Computed values

Al2SiTi [I-4m2] by phonons alone in r²SCAN, at 300 K → electron mean free path λ at 300 K (r2SCAN) 18.8 nm
AlBe2Cu2Y [Cmmm] by phonons alone in r²SCAN, at 300 K → electron mean free path λ at 300 K (r2SCAN) 8.3 nm
RbOs2P2 [I4/mmm] by phonons alone in r²SCAN, at 300 K → electron mean free path λ at 300 K (r2SCAN) 9.5 nm
Be2CoNi2Si2 [R-3m] by phonons alone in r²SCAN, at 300 K → electron mean free path λ at 300 K (r2SCAN) 33.6 nm
GeIrNa4 [I422] by phonons alone in r²SCAN, at 300 K → electron mean free path λ at 300 K (r2SCAN) 38.7 nm
NiSiSr [P4/nmm] by phonons alone in r²SCAN, at 300 K → electron mean free path λ at 300 K (r2SCAN) 7.7 nm
Ca2CdIn [Fm-3m] by phonons alone in r²SCAN, at 300 K → electron mean free path λ at 300 K (r2SCAN) 8.2 nm
GeNbTc2 [Fm-3m] by phonons alone in r²SCAN, at 300 K → electron mean free path λ at 300 K (r2SCAN) 9.2 nm
Th3Ti2N6 [I4/mmm] by phonons alone in r²SCAN, at 300 K → electron mean free path λ at 300 K (r2SCAN) 2.8 nm
BBiSc3 [Pm-3m] by phonons alone in r²SCAN, at 300 K → electron mean free path λ at 300 K (r2SCAN) 5.5 nm
LiPd2Cu [R-3m] by phonons alone in r²SCAN, at 300 K → electron mean free path λ at 300 K (r2SCAN) 25.9 nm
Li5Sb [P6/mmm] by phonons alone in r²SCAN, at 300 K → electron mean free path λ at 300 K (r2SCAN) 22.5 nm